Au<sub>5</sub>Ag, thin film exposing the (110) face, about 8 Å thick ({210} on the underlying cubic axes), with Pd for the outermost Au
functional: r2SCAN meta-GGA
DOS near E<sub>F</sub> (about ±0.2 eV): 0.329 states/eV per atom

TaVF (Cm)
functional: DFT-LDA
DOS near E<sub>F</sub> (about ±0.2 eV): 0.519 states/eV per atom
average band velocity magnitude at E<sub>F</sub>: 3.700 10⁵ m/s
Voigt–Reuss–Hill shear modulus: 67.74 GPa
Young's modulus E in the Hill approximation: 179.3 GPa
Poisson's ratio (Hill): 0.324
isotropic aggregate V<sub>P</sub>: 4.913 km s⁻¹

Ti<sub>3</sub>Nb (I4/mmm), (100) surface plane, 8.0 Å film
functional: DFT (PBE)
DOS near E<sub>F</sub> (about ±0.2 eV): 1.954 states/eV per atom

HfTa<sub>2</sub>C<sub>3</sub> (P-3m1)
functional: DFT (PBE)
DOS near E<sub>F</sub> (about ±0.2 eV): 0.261 states/eV per atom

MnP-type NiSi, (001) surface plane, 8.3 Å film
functional: revPBE
DOS near E<sub>F</sub> (about ±0.2 eV): 0.478 states/eV per atom

TiSe (Pnma), (001) surface plane, 12.3 Å film
functional: DFT (PBE)
DOS near E<sub>F</sub> (about ±0.2 eV): 1.123 states/eV per atom

LuNi2B2C (I4/mmm)
functional: r2SCAN meta-GGA
DOS near E<sub>F</sub> (about ±0.2 eV): 0.473 states/eV per atom

orthorhombic NiGe
functional: RPBE
DOS near E<sub>F</sub> (about ±0.2 eV): 0.313 states/eV per atom

LuReNiAl (F-43m), (110) surface plane, 6.7 Å film
functional: PBE+rVV10L
DOS near E<sub>F</sub> (about ±0.2 eV): 0.993 states/eV per atom

SnCuO<sub>2</sub> (P4mm), 2D form, 4 layers
functional: PBEsol+D3(BJ)
remark: doubtful
DOS near E<sub>F</sub> (about ±0.2 eV): 0.399 states/eV per atom

W (Im-3m)
functional: LDA (VWN)
DOS near E<sub>F</sub> (about ±0.2 eV): 0.473 states/eV per atom
average band velocity magnitude at E<sub>F</sub>: 8.061 10⁵ m/s

NbRu<sub>3</sub>Al<sub>2</sub> (P-3m1), (10-10) surface plane, 3.8 Å film
functional: DFT (PBE)
DOS near E<sub>F</sub> (about ±0.2 eV): 1.181 states/eV per atom

TaMoSe4 (Pmmn), sheet, 2 layers
functional: r2SCAN+rVV10
DOS near E<sub>F</sub> (about ±0.2 eV): 0.531 states/eV per atom

Ta<sub>2</sub>Co (I4/mcm), (101) surface plane, 7.7 Å film
functional: DFT (PBE)
DOS near E<sub>F</sub> (about ±0.2 eV): 1.147 states/eV per atom

CoFe (Cmmm)
functional: DFT (PBE)
DOS near E<sub>F</sub> (about ±0.2 eV): 0.936 states/eV per atom
average band velocity magnitude at E<sub>F</sub>: 3.662 10⁵ m/s
spin polarisation in the vicinity of the Fermi level: -64.59 %
max. atomic spin moment m<sub>s</sub>: 2.485 μB
experiment: CoFe (Pm-3m): ordered moment 2.9 μB (for Fe)

GdScSi<sub>2</sub> (Amm2), (010) surface plane, 8.3 Å film
functional: r2SCAN meta-GGA
DOS near E<sub>F</sub> (about ±0.2 eV): 0.618 states/eV per atom
spin polarisation in the vicinity of the Fermi level: 13.48 %
max. atomic spin moment m<sub>s</sub>: 7.266 μB

C40 NbSi2 (P6422), (0001) surface, 4.4 Å film
functional: r2SCAN meta-GGA
DOS near E<sub>F</sub> (about ±0.2 eV): 0.503 states/eV per atom

TiAl (P-6m2)
functional: DFT-LDA
DOS near E<sub>F</sub> (about ±0.2 eV): 1.259 states/eV per atom
average band velocity magnitude at E<sub>F</sub>: 2.916 10⁵ m/s

ZrTi<sub>2</sub>N<sub>3</sub> (I4/mmm), (110) surface plane, 4.4 Å film
functional: DFT (PBEsol)
DOS near E<sub>F</sub> (about ±0.2 eV): 0.507 states/eV per atom

Rh, thin film exposing the (111) face, about 11 Å thick, with Ni for the outermost Rh
functional: RPBE
DOS near E<sub>F</sub> (about ±0.2 eV): 1.846 states/eV per atom
spin polarisation in the vicinity of the Fermi level: -23.93 %
max. atomic spin moment m<sub>s</sub>: 0.776 μB

ZrN (P6<sub>3</sub>/mmc), (10-10) surface plane, 10.9 Å film
functional: PW91
DOS near E<sub>F</sub> (about ±0.2 eV): 0.390 states/eV per atom

TaVC<sub>2</sub> (R-3m)
functional: DFT (PBE)
DOS near E<sub>F</sub> (about ±0.2 eV): 0.397 states/eV per atom
average band velocity magnitude at E<sub>F</sub>: 5.015 10⁵ m/s

CoAg, thin film exposing the (11-20) face, about 8 Å thick, with Al for the outermost Ag
functional: RPBE
DOS near E<sub>F</sub> (about ±0.2 eV): 0.719 states/eV per atom
spin polarisation in the vicinity of the Fermi level: -62.03 %
max. atomic spin moment m<sub>s</sub>: 1.785 μB

NiCuAl (Imm2), (010) surface plane, 6.6 Å film
functional: DFT (PBE)
DOS near E<sub>F</sub> (about ±0.2 eV): 0.542 states/eV per atom